A Hf–Hf defect pair (Hf<sub>La</sub>–Hf<sub>La</sub>) in A-type lanthanum sesquioxide (charge +1, spin 1/2, about C1 symmetry, nucleus: La with 7 O at 2.38 to 3.04 Å, 3.48 Å from the atom with the most spin, mean of 2 alike) was studied in HSE06 hybrid DFT (remark: this charge is never the stable one; the isotropic part lacks core polarization), where its ¹³⁹La Fermi contact hyperfine coupling equals 27.8 MHz and its lanthanum-139 axial hyperfine parameter b (with A∥ = a + 2b) equals 5.80 MHz.